* CuPdAs in F4̄3m, No. 216: SOGGA formation enthalpy -0.09 eV per atom
* ScNi₂Si in P6₃/mmc, No. 194: r²SCAN formation enthalpy -0.76 eV per atom
* Pb3S2Se in C2/c: AM05 (remark: doubtful: it includes the strain energy of another functional's geometry) formation enthalpy -0.49 eV per atom
* Pd₂PtTe₃Se₃ in R3, No. 146: TM formation enthalpy -0.33 eV per atom